HSE06 gives Ti_Hf-F_O in monoclinic hafnium oxide (charge 0, spin 1/2, on the O site with 3 Hf at a mean 2.08 Å, about C1 symmetry, nucleus: Hf with 7 O at 2.04 to 2.25 Å, 3.32 Å from the atom with the most spin) (remark: hardly checked against measurements for such a metal; the isotropic part lacks core polarization) a principal ¹⁷⁷Hf hyperfine value (smallest in size) of 5.51 MHz, a principal ¹⁷⁷Hf hyperfine value (middle in size) of 5.73 MHz and a principal ¹⁷⁷Hf hyperfine value (largest in size) of 6.37 MHz.

HSE06 predicts that N_O-C_O in HZO [Pc, monoclinic] (polar orthorhombic phase, Hf and Zr in alternate (001) planes, charge 0, spin 1/2, on the O site with 2 Hf and 2 Zr at a mean 2.19 Å and the O site with 2 Hf and 2 Zr at a mean 2.19 Å, about C1 symmetry, nucleus: Hf with 6 O at 2.07 to 2.22 Å and 1 C at 2.38 Å, 2.38 Å from the atom with the most spin) (remark: the isotropic part lacks core polarization) has a principal ¹⁷⁷Hf hyperfine value (smallest in size) of 59.4 MHz, a principal ¹⁷⁷Hf hyperfine value (middle in size) of 61.3 MHz and a principal ¹⁷⁷Hf hyperfine value (largest in size) of 76.4 MHz.